Simulation summary

ordered Nb3Te0.5Se0.5 [Pm-3, no. 200] / PET-OMAD-S (machine-learned potential) / G_H 84.52 GPa / Young's modulus E in the Hill approximation 217.1 GPa / maximum zone-centre vibrational frequency of the computational cell 251.5 cm-1 / mixing energy relative to Nb3Te and Nb3Se in the Pm-3n structure 14.89 meV/atom / isotropic Poisson ratio (VRH) 0.284 / polycrystalline longitudinal sound velocity 5.534 km s⁻¹
SSe4TeZn6 [P3m1, no. 156] / PET-MAD-S 1.6 (machine-learned potential) / G_H 28.77 GPa / Young's modulus E in the Hill approximation 74.40 GPa / elastic modulus C11 99.65 GPa / elastic modulus C12 42.92 GPa / elastic modulus C13 33.90 GPa / elastic modulus C33 118.6 GPa
CoNiSc2Zn2Zr2 [I4mm, no. 107] / PET-OMat-S (machine-learned potential) / G_H 38.46 GPa / Young's modulus E in the Hill approximation 102.0 GPa / maximum zone-centre vibrational frequency of the computational cell 241.9 cm-1 / mixing energy relative to ScZrCoZn and ScZrNiZn in the P4mm structure -3.148 meV/atom / isotropic Poisson ratio (VRH) 0.326 / polycrystalline longitudinal sound velocity 4.884 km s⁻¹
AgCs2F6Rh [Fm-3m, no. 225] / PBEsol / G_H 16.35 GPa / Young's modulus E in the Hill approximation 44.41 GPa / elastic modulus C11 74.12 GPa / elastic modulus C12 41.06 GPa / elastic modulus C44 16.23 GPa
Al5As5GaP [P3m1, no. 156] / PET-OMAD-S (machine-learned potential) / G_H 35.79 GPa / Young's modulus E in the Hill approximation 91.74 GPa / elastic modulus C11 122.1 GPa / elastic modulus C12 51.99 GPa / elastic modulus C13 34.47 GPa / elastic modulus C33 144.2 GPa
KCdP [P4/nmm] / PBEsol / G_H 19.59 GPa / Young's modulus E in the Hill approximation 49.10 GPa / elastic modulus C11 76.73 GPa / elastic modulus C12 14.67 GPa / elastic modulus C13 18.24 GPa
Hg3ZnS2Se2 [Cmm2] / Stillinger-Weber (force field) / G_H 23.70 GPa / Young's modulus E in the Hill approximation 63.31 GPa / isotropic Poisson ratio (VRH) 0.336 / polycrystalline longitudinal sound velocity 3.617 km s⁻¹ / transverse acoustic velocity v_T in polycrystalline form 1.800 km s⁻¹ / Debye temperature (elastic) 205.0 K
ordered Cs0.5Li0.5I [P4/nmm, no. 129] / PET-MAD-S 1.6 (machine-learned potential) / G_H 5.58 GPa / Young's modulus E in the Hill approximation 14.40 GPa / elastic modulus C11 19.79 GPa / elastic modulus C12 15.88 GPa / elastic modulus C13 2.28 GPa / elastic modulus C33 24.03 GPa
GeIrPt2 [Fmmm, no. 69] / PET-OMat-S (machine-learned potential) / G_H 21.69 GPa / Young's modulus E in the Hill approximation 62.99 GPa / isotropic Poisson ratio (VRH) 0.452 / polycrystalline longitudinal sound velocity 3.730 km s⁻¹ / transverse acoustic velocity v_T in polycrystalline form 1.104 km s⁻¹ / Debye temperature (elastic) 151.0 K
stannite Cu2HgSiTe4 [I-42m] / r²SCAN / G_H 24.08 GPa / Young's modulus E in the Hill approximation 62.26 GPa / elastic modulus C11 74.96 GPa / elastic modulus C12 42.70 GPa / elastic modulus C13 39.61 GPa / elastic modulus C33 61.20 GPa
GaMg5Sn [P4/mmm, no. 123] / PET-OMAD-S (machine-learned potential) / G_H 16.19 GPa / Young's modulus E in the Hill approximation 42.97 GPa / elastic modulus C11 70.81 GPa / elastic modulus C12 19.13 GPa / elastic modulus C13 34.42 GPa / elastic modulus C33 54.87 GPa
Ba2GaTaO6 [Fm-3m] / PBEsol / G_H 90.40 GPa / Young's modulus E in the Hill approximation 230.2 GPa / elastic modulus C11 257.1 GPa / elastic modulus C12 125.5 GPa / elastic modulus C44 111.8 GPa
YbPdLi4 [F-43m] / PBEsol / G_H 5.32 GPa / Young's modulus E in the Hill approximation 15.11 GPa / elastic modulus C11 36.76 GPa / elastic modulus C12 29.13 GPa / elastic modulus C44 6.64 GPa / isotropic Poisson ratio (VRH) 0.420
CuO4VZn [Cmcm, no. 63] / PBEsol / G_H 44.14 GPa / Young's modulus E in the Hill approximation 120.1 GPa / maximum zone-centre vibrational frequency of the computational cell 815.8 cm-1 / isotropic Poisson ratio (VRH) 0.360 / polycrystalline longitudinal sound velocity 6.151 km s⁻¹ / transverse acoustic velocity v_T in polycrystalline form 2.877 km s⁻¹
SrAcAlO4 [I4mm] / SevenNet-0+D3(BJ) (machine-learned potential) / G_H 72.64 GPa / Young's modulus E in the Hill approximation 187.1 GPa / elastic modulus C11 227.9 GPa / elastic modulus C12 93.90 GPa / elastic modulus C13 108.5 GPa / elastic modulus C33 249.9 GPa
BeMg3S4 [Cm, no. 8] / SevenNet-l3i5 (machine-learned potential) / G_H 24.24 GPa / Young's modulus E in the Hill approximation 64.42 GPa / maximum zone-centre vibrational frequency of the computational cell 551.0 cm-1 / isotropic Poisson ratio (VRH) 0.329 / polycrystalline longitudinal sound velocity 6.730 km s⁻¹ / transverse acoustic velocity v_T in polycrystalline form 3.400 km s⁻¹
AgAuEu2Mg4 [Amm2, no. 38] / PET-OMat-S (machine-learned potential) / G_H 18.82 GPa / Young's modulus E in the Hill approximation 48.41 GPa / maximum zone-centre vibrational frequency of the computational cell 227.0 cm-1 / mixing energy relative to EuMg2Au and EuMg2Ag in the Cmcm structure 1.582 meV/atom / isotropic Poisson ratio (VRH) 0.286 / polycrystalline longitudinal sound velocity 3.298 km s⁻¹
CoMn5Pt2 [I4/mmm, no. 139] / SevenNet-l3i5 (machine-learned potential) / G_H 74.07 GPa / Young's modulus E in the Hill approximation 193.8 GPa / maximum zone-centre vibrational frequency of the computational cell 234.7 cm-1 / mixing energy relative to Co3Pt and Mn3Pt in the Pm-3m structure -30.07 meV/atom / isotropic Poisson ratio (VRH) 0.308 / polycrystalline longitudinal sound velocity 4.708 km s⁻¹
Ir2NbV [P4/mmm, no. 123] / PET-OMat-S (machine-learned potential) / G_H 121.9 GPa / Young's modulus E in the Hill approximation 315.4 GPa / elastic modulus C11 444.7 GPa / elastic modulus C12 125.5 GPa / elastic modulus C13 185.0 GPa / elastic modulus C33 416.7 GPa
CuLaP2 [I-4m2, no. 119] / PET-OMat-S (machine-learned potential) / G_H 58.94 GPa / Young's modulus E in the Hill approximation 143.9 GPa / elastic modulus C11 157.8 GPa / elastic modulus C12 66.65 GPa / elastic modulus C13 48.55 GPa / elastic modulus C33 135.8 GPa
As2BaMn2O [P4/mmm, no. 123] / SevenNet-l3i5 (machine-learned potential) / G_H 24.20 GPa / Young's modulus E in the Hill approximation 63.99 GPa / isotropic Poisson ratio (VRH) 0.322 / polycrystalline longitudinal sound velocity 4.033 km s⁻¹ / transverse acoustic velocity v_T in polycrystalline form 2.067 km s⁻¹ / Debye temperature (elastic) 253.2 K
AsIn6P3Sb2 [P3m1, no. 156] / PBEsol / G_H 24.68 GPa / Young's modulus E in the Hill approximation 64.28 GPa / elastic modulus C11 90.62 GPa / elastic modulus C12 38.78 GPa / elastic modulus C13 31.49 GPa / elastic modulus C33 103.4 GPa
AlGa3GeSb2Te [Cm] / MACE-MPA-0 (machine-learned potential) / G_H 23.64 GPa / Young's modulus E in the Hill approximation 60.98 GPa / maximum zone-centre vibrational frequency of the computational cell 304.0 cm-1 / mixing energy relative to Ga4GeSb2Te and Al4GeSb2Te in the I-42m structure -3.125 meV/atom / isotropic Poisson ratio (VRH) 0.290 / polycrystalline longitudinal sound velocity 4.024 km s⁻¹
BiNa2Se4Y [P2/m, no. 10] / MACE-MPA-0 (machine-learned potential) / G_H 21.35 GPa / Young's modulus E in the Hill approximation 53.48 GPa / isotropic Poisson ratio (VRH) 0.253 / polycrystalline longitudinal sound velocity 3.561 km s⁻¹ / transverse acoustic velocity v_T in polycrystalline form 2.049 km s⁻¹ / Debye temperature (elastic) 226.0 K